Compound	System	Theory	Remark	Result
hydroxylated α-cristobalite SiO2(101) (single silanols, 4.9 OH/nm²)	reaction Zr-O-H* + Sn(NMe2)4 → Zr-O-Sn(NMe2)3* + HNMe2 (next cycle's ligand exchange; following O-H* + ZrCl4 → O-ZrCl3* + HCl and then O-ZrCl3* + H2O → O-ZrCl2(OH)* + HCl and then O-ZrCl2(OH)* + H2O → O-ZrCl(OH)2* + HCl and then O-ZrCl(OH)2* + H2O → O-Zr(OH)3* + HCl; the grafted Zr is bonded to one O and one OH of the surface), 1.63 nm² cell	r2SCAN+rVV10	charges from the smooth valence density	Bader atomic charge on the reacting O centre at the saddle point -1.27 e; Bader atomic charge on the reacting H centre at the saddle point 0.57 e; Bader atomic charge on the reacting Sn centre at the saddle point 2.17 e; Bader atomic charge on the reacting N centre at the saddle point -1.23 e
diamond-cubic germanium	iron at an interstitial site (Fe_i), at the measured lattice, charge +1, spin 3/2, about C3v symmetry, nucleus: Ge with 4 Ge at 2.45 to 2.52 Å and 1 Fe at 2.52 Å, 2.52 Å from the atom with the most spin, mean of 3 alike	r2SCAN on HSE06 geometries	-	Voronoi atomic spin population ρ 0.026 electrons
low-density a-InGaZnO4 (ρ = 5.53 g/cm³)	random O atom, defect-free	r2SCAN with a full core hole	such values missed their lab check; a learned potential made the glass	mean O K-edge absorption onset over 64 sites (cross-section threshold 0.25 Mb, 1 eV broadening, calibrated to the measured ZnO peak) 532.04 eV; O K-edge onset (σ = 0.25 Mb, 1 eV broadening, calibrated to expt. ZnO peak, min. of 64 sites) 530.65 eV; maximum O K-edge absorption onset over 64 sites (cross-section threshold 0.25 Mb, 1 eV broadening, calibrated to the measured ZnO peak) 532.86 eV; site-to-site variation in the oxygen K-edge onset (1σ, 64 sites) 0.45 eV; average O K-edge NEXAFS onset energy (5 sites each bonded to 2 Ga and 1 Zn, 0.25 Mb cross-section criterion, 1 eV broadening, aligned using the experimental ZnO peak) 532.43 eV; average O K-edge NEXAFS onset energy (5 sites each bonded to 1 Ga and 2 Zn, 0.25 Mb cross-section criterion, 1 eV broadening, aligned using the experimental ZnO peak) 532.27 eV
α-Al2O3(0001) (hydroxylated, bridging OH: 15.3 nm⁻²)	band of the bend of OH bonded to two Al and Mo (one mode per cell) at the reacting site before the step O-H* + (O)2MoF4* → (O)3MoF3* + HF (earlier: MoF6 binds at O-H and loses F as HF, then the grafted group loses F as HF to another O-H), 1.4 nm² cell	r2SCAN+rVV10	such values missed their lab check in r2SCAN+rVV10; less sure, as it couples to atoms that were held	harmonic frequency ω 678 cm⁻¹